| Crystal | Symmetry | Functional | Result |
|---|---|---|---|
| Pd1 Zn2 Zr2 | P4/mbm, no. 127 | DFT-r2SCAN | magnitude of e²qQ/h at the Pd site 167 MHz; highest ν_NQR(Pd) 50.2 MHz; Vzz(Zn) -0.86 ×10²¹ V/m²; asymmetry parameter of the electric field gradient at Zn 0.56; magnitude of e²qQ/h at the Zn site 2.55 MHz; highest ν_NQR(Zn) 0.725 MHz |
| Al1 La2 Pt6 | P-3m1, no. 164 | DFT-r2SCAN | magnitude of e²qQ/h at the Al site 9.07 MHz; highest ν_NQR(Al) 2.72 MHz |